DFT results

1. C16H48Ge4Ga2P2 (P-1): BLYP+D3(BJ) (remark: doubtful: it includes the strain energy of another functional's geometry) formation enthalpy -0.16 eV per atom
2. Sr2Co3O3S2 (Pbam): r2SCAN (remark: not the ground state; doubtful: it includes the strain energy of another functional's geometry) formation enthalpy -1.61 eV per atom